## (110)-oriented silicon with hydrogen surface termination outside the reaction site, band of the scissor of SiH2 bonded to two Si (one mode per cell) at the reacting site before the step Si2H5* → SiH* + SiH4(g) (at two bonded surface atoms (Si-Si2H5 and Si-H)), cell area 1.3 nm²
r2SCAN+rVV10 results
harmonic wavenumber: 911 cm-1
harmonic wavenumber with D in place of H: 662 cm-1

## CH2C(CH2)CHO(ads) → CH2C(CH2)CO(ads) + H(ads) on the Ru(10-11) surface
RPBE//rev-vdW-DF2 results
remark: not checked against measurements
reaction energy (each species adsorbed separately): -0.15 eV

## elementary step SiHBr2* + * → SiHBr* + Br* on tetragonal MoSi2(112) with Si termination
optB88-vdW//rev-vdW-DF2 results
remark: not checked against measurements
reaction energy (each species adsorbed separately): -0.36 eV

## the fourth intermediate in the aqueous cleavage of the Si-N bond of SiH(NH2)2-NHSiH3 (a cluster model of hydrogen-rich nitride or polysilazane) by H3PO4, 3 further explicit waters, etchant at 1 mol/L, associative path; at this point: adduct
B3LYP-D4/C-PCM results
Si-N distance (bond to the leaving group): 1.986 Å

## one Sb adatom on unsupported graphene with a divacancy whose 4 edge carbons are replaced in alternation by N and O
rev-vdW-DF2 on r2SCAN+rVV10 geometries results
remark: not checked against measurements
barrier to pass through the sheet from where it lands: 2.30 eV

## (101)-oriented α-cristobalite SiO2 with a single-silanol surface concentration of 4.9 × 10¹⁴ cm⁻², C atom (in C10H29N4Ta; bonded to 3 H and N; one of 6 alike) of reacted Ta(NtBu)(NMe2)3 (turned into C10H29N4Ta (with H2 from the slab, on O)), coverage 0.61 × 10¹⁴ cm⁻²
r2SCAN on r2SCAN+rVV10 geometries results
remark: other products may be lower
Bader charge of C (ground state): 0.37 e
Bader charge of C (with the core hole, counting its charge): -0.76 e
adsorbate's gain of Bader electrons with the core hole (which overstates the charge transfer): 0.10
range of the initial-state C 1s shifts over the like atoms (highest less lowest): 0.57 eV

## a-InGaZnO4, O atom (bonded to 2 In and 1 Ga; 2.79 Å from the defect) at an O vacancy (charge 0; the missing O was bonded to 2 Ga and 1 Zn; nearest metals Ga at 1.4 Å, Ga at 1.5 Å, Zn at 2.8 Å, In at 2.9 Å and In at 3.4 Å)
LAK on r2SCAN geometries results
remark: such values missed their lab check; a learned potential made the glass; includes a lasting rearrangement of the glass
quadrupole coupling C_Q of ¹⁷O: 4.52 MHz

## hexagonal GaN, Cr interstitial
r2SCAN with HSE06 band edges results
remark: a lower state may be missing; a further charge may be stable
highest stable charge: 3 e
lowest stable charge: 0.00 e

## Hf0.5Zr0.5O2:Gd (Pca2₁, 6.25% cation-site substitution, 1.56% of O sites vacant for charge balance), coherently strained (111) film, +3% biaxial, disorder represented by one Hf15Zr15Gd2O63 quasirandom cell, single ferroelectric domain, 1-axis long, 3-axis parallel to the fluorite-referenced polarization
DFT-r2SCAN results
remark: not checked against measurements; the polar phase is strongly distorted
piezoelectric constant e33: -2.60 C/m²
piezoelectric constant e31: -4.73 C/m²
piezoelectric constant e32: -3.47 C/m²
piezoelectric constant e15: -0.58 C/m²
piezoelectric constant e24: 0.75 C/m²

## an isolated pair of neutral Na and Ba atoms, lowest electronic state found, relative to the separate atoms
scalar-relativistic ωB97M-V results
remark: not checked against measurements
interaction energy (3 Å apart): 0.314 eV
interaction energy (3.25 Å apart): -0.004 eV
interaction energy (3.5 Å apart): -0.160 eV

## the gas-phase reaction La(NEtMe)3 + H2O → La(NEtMe)2(OH) + HNEtMe
ωB97M-V results
remark: not checked against measurements; the saddle lies below the separated products; the reactants first form a complex; the barrier from the reactants' complex may be much higher
activation enthalpy at 298 K (one step, from separated reactants): -81.0 kJ/mol
Gibbs energy of activation at 298 K and 1 bar (one step, from separated reactants): -37 kJ/mol
Gibbs energy of activation at 500 K and 1 bar (one step, from separated reactants): -5 kJ/mol
Gibbs energy of activation at 700 K and 1 bar (one step, from separated reactants): 26 kJ/mol
activation entropy at 298 K and 1 bar (one step, from separated reactants): -148 J/(mol K)

## vacuum-separated Hf0.5Zr0.5O2 (111) slab containing 5 cation layers and constructed from the monoclinic structure (space group P21/c), alternating planes of hafnium and zirconium, subjected to a biaxial strain of +3%, pristine surfaces
r2SCAN+rVV10 results
remark: not checked against measurements
surface energy (mean of both faces, relative to the equally strained crystal): 1.73 J/m²
energy relative to the bulk monoclinic (P21/c) phase without strain: 620.2 meV per cation
energy of the equally strained crystal that it was cut from relative to the bulk monoclinic (P21/c) phase without strain: 59.9 meV per cation
magnitude of the difference between its faces' vacuum levels: 0.02 eV

## amorphous indium gallium zinc oxide with an atomic ratio of In:Ga:Zn = 5:1:6, Zn atom (bonded to 4 O; 3.33 Å from the defect) at an O vacancy holding two H (charge +2; as one H on metal and a hydroxyl; the missing O was bonded to 1 In, 1 Ga and 1 Zn; nearest metals Zn at 1.7 Å, Ga at 2.0 Å, In at 2.8 Å, Zn at 3.3 Å and Zn at 3.3 Å)
DFT-r2SCAN results
remark: such values missed their lab check; a learned potential made the glass
quadrupole coupling C_Q of ⁶⁷Zn: 23.5 MHz
field-gradient asymmetry η: 0.32

## Al(CH3)Cp adsorbed on Al/Ni-terminated NiAl(110)
rev-vdW-DF2 results
remark: this method missed its lab check
formation energy (against Al(s), CH4(g) and H2(g)): 5.24 eV

## wurtzite AlN, Co interstitial
r2SCAN with HSE06 band edges results
remark: a lower state may be missing; less sure for a partly filled d or f shell; an unsure finite-size correction; the host's gap may be too narrow
transition level above valence band (+3/+2): 0.72 eV
transition level below conduction band (+3/+2): 4.88 eV
transition level above valence band (+2/+1): 1.40 eV
transition level below conduction band (+2/+1): 4.19 eV

## Si2H6/c-TaN(100), clean surface, distorted, molecularly adsorbed at 0.65 per nm²
r2SCAN+rVV10 results
remark: this method missed its lab check; distant slab atoms move, so it may depend on the cell's size; the thin slab distorts; the surface is metastable, as it has a lower form; at best metastable, as a reacted form is lower in r2SCAN+rVV10
adsorption energy (negative if bound): -1.51 eV

## hexagonal Ni2SrGe (P63/mmc), single-crystalline, (10-11) top surface, I ∥ [-12-10], specularity parameter p = 0 at all surfaces
r2SCAN + a Boltzmann size-effect model results
remark: not checked against measurements; its bulk resistivity comes from a calculation that missed its lab check
square-wire resistivity at 295 K (5 nm wide): 19.4 μΩ cm
square-wire resistivity at 295 K (10 nm wide): 13.5 μΩ cm
square-wire resistivity at 295 K (20 nm wide): 10.5 μΩ cm

## process PtF2(g) + e⁻ → PtF(g) + F⁺(g) + 2e⁻
r2SCAN-D4//ωB97X-D3(BJ) results
remark: not checked against measurements
thermochemical threshold energy at 0 K: 22.63 eV

## polar o-phase (Pca21) ZrO2 (001) film with 6 layers of metal ions and vacuum on both sides, polar axis along c, uptake of 2 NH3 per face per 27 Å² cell, face polarity as cut
one-shot HSE06 on r2SCAN+rVV10 orbitals and geometries results
remark: not checked against measurements
energy of the crystal that it was cut from relative to the bulk monoclinic (P21/c) phase: 62.4 meV per cation

## single Cl-for-O substitution in amorphous-phase Ga2O3, O site with O–Ga bonds of 1.79, 1.86 and 1.98 Å before defect formation, εF at the CBM, μ = ½E(Cl2) and ½E(O2)
DD-PBE0 results
remark: a learned potential made the glass; not checked against measurements; one site in one model; the ion has left its site, so it's more like an interstitial near a neutral vacancy; includes a lasting rearrangement of the glass
formation energy (charge -1): 2.36 eV

## an isolated pair of neutral H and Xe atoms, lowest electronic state found, classical scattering by the repulsive part of the potential, H striking Xe at rest, by laboratory energy
scalar-relativistic r2SCAN results
remark: not checked against measurements
nuclear stopping cross section (at 101 eV): 2.04 eV Å²
nuclear stopping cross section (at 302 eV): 2.73 eV Å²
nuclear stopping cross section (at 1008 eV): 3.30 eV Å²
nuclear stopping cross section (at 3023 eV): 3.19 eV Å²

## dissociative attachment process e + RuFCl3 → F + RuCl3⁻ in the gas phase
CCSD(T)//ωB97X-D3(BJ) results
remark: not checked against measurements; a large triples correction; a ground state's spin is unsure
thermochemical threshold energy at 0 K: -0.64 eV

## amorphous InZnO_x (In/Zn = 5/1), O atom (bonded to 3 In and 1 Zn; 2.83 Å from the defect) at an O vacancy (charge +2; the missing O was bonded to 4 In; nearest metals In at 2.3 Å, In at 2.5 Å, In at 2.6 Å, In at 2.7 Å and Zn at 3.2 Å)
DFT-r2SCAN results
remark: not checked against measurements; a learned potential made the glass; without the cell's charged background, about 0.2 eV higher per unit of positive charge; with the core hole its sign may differ
initial-state O 1s binding-energy shift (relative to its element's mean in the defect-free film): 0.41 eV
initial-state O 1s binding-energy shift (relative to the same atom without the defect): 0.07 eV

## substitutional N at the O site in a-InGaZnO with In:Ga:Zn = 1:4:1, charge -1, as a nitride ion, with N bonded to Ga at 1.91 Å, Ga at 1.96 Å, Ga at 1.96 Å, Ga at 1.99 Å
DFT-r2SCAN results
remark: a learned potential made the glass
highest harmonic wavenumber of the defect's atoms, with the host held: 660 cm-1
Bader charge of that N: -1.61 e

## amorphous WO3 surface bearing 4.1 OH groups per square nanometer, a model of the native oxide on W metal, reaction O-H* + Mo(C6H6)2 → O-Mo(C6H6)(C6H6·H)*, 1.46 nm² slab cell, gas phase at 10 Pa
transition-state theory on HSE06-D3(BJ)//r2SCAN+rVV10 results
remark: r2SCAN+rVV10 missed its lab check on sticking probabilities; a lower path may exist; a spin crossing wasn't calculated; a structure isn't fully relaxed; an electron probably moves on adsorption; its electronic state is in doubt; may be too low, as electrons probably enter the slab's coarsely sampled conduction band; one patch of a glass that a learned potential made; the adsorbed molecule is an ion; the path was followed in a higher electronic state; the product can fall back, so it assumes a further step that takes 1 s; with estimated vibrations
log10 of the net rate per site in s⁻¹, ignoring competing reactions (150 °C): -5.0
log10 of the net rate per site in s⁻¹, ignoring competing reactions (250 °C): -4.6
log10 of the net rate per site in s⁻¹, ignoring competing reactions (350 °C): -5.8
log10 of the net rate per site in s⁻¹, ignoring competing reactions (450 °C): -6.8

## β-Si3N4 (P63/m), As on N's site, on the N site with 3 Si neighbours at a mean 1.74 Å, net spin 1 μB at charge -1 and 0 μB at charge -2, in a metastable form at charge -2
DFT-HSE06 results
remark: one charge is never the lowest (negative U)
mass-weighted displacement ΔQ between the charge states (-1/-2): 2.71 amu^½ Å
largest displacement of an atom between the charge states (-1/-2): 0.26 Å

## amorphous indium gallium zinc oxide with an atomic ratio of In:Ga:Zn = 3:1:2, O atom (bonded to 1 In, 1 Ga and 2 Zn; 3.56 Å from the defect) at interstitial H (charge -1; as a hydroxyl; nearest metals Ga at 2.4 Å, In at 2.6 Å, Zn at 2.7 Å, In at 2.7 Å and In at 2.9 Å)
DFT-r2SCAN results
remark: not checked against measurements; a learned potential made the glass; metals trap two of the electrons, and in HSE06 such forms are almost never as stable as charge +1; includes a lasting rearrangement of the glass; without the cell's charged background, about 0.2 eV higher per unit of positive charge; with the core hole its sign may differ
initial-state O 1s binding-energy shift (relative to its element's mean in the defect-free film): 0.19 eV
initial-state O 1s binding-energy shift (relative to the same atom without the defect): 0.07 eV

## gaseous InMe(dmp), name: (3-dimethylaminopropyl)(methyl)indium
B2GP-PLYP-D3(BJ)//ωB97X-D3(BJ) results
remark: not checked against measurements
vertical ionization energy: 5.83 eV
adiabatic ionization energy: 4.83 eV
vertical electron affinity: 0.30 eV
adiabatic electron affinity: 0.83 eV
anion vertical detachment energy: 1.21 eV

## an isolated pair of neutral Sr and Ta atoms, lowest electronic state found
scalar-relativistic r2SCAN results
energy of the next electron configuration found above the lowest (2.2 Å apart): 0.29 eV
energy of the next electron configuration found above the lowest (2.4 Å apart): 0.38 eV
energy of the next electron configuration found above the lowest (2.6 Å apart): 0.11 eV

## bare Cu(111) surface, Cl atom (bonded to 3 Cu of the surface) of reacted Al2Cl6 (split into Al2Cl5 (on Cu) and Cl (on Cu)), coverage 1.14 × 10¹⁴ cm⁻²
r2SCAN+rVV10 results
remark: other products may be lower
shortest bond length Cl-Cu (to the surface): 2.35 Å
longest bond length Cl-Cu (to the surface): 2.39 Å
height above the adsorbate-free surface's top heavy atom: 1.9 Å

## gas-phase reaction Si(NiPr2)(OMe)3 → SiH(OMe)3 + iPrN=CMe2
transition-state theory on PBE0-D3(BJ) results
remark: not checked against measurements
log10 of the high-pressure rate constant in s⁻¹ (200 °C): -18.3
log10 of the high-pressure rate constant in s⁻¹ (300 °C): -12.9
log10 of the high-pressure rate constant in s⁻¹ (400 °C): -9.0

## aqueous [Ca(C3H2O4)(H2O)7], square antiprismatic, singlet, ligand bound by 1 carboxyl O; ligand, in any protonation state: malonate
ωB97M-V/SMD//B3LYP-D4 with no outer waters results
intrinsic atomic orbital charge on Ca: 1.75 e
intrinsic atomic orbital charge on the malonate ligand: -1.73 e
mean intrinsic atomic orbital charge per water ligand: 0.00 e
intrinsic atomic orbital charge on the most positive H: 0.422 e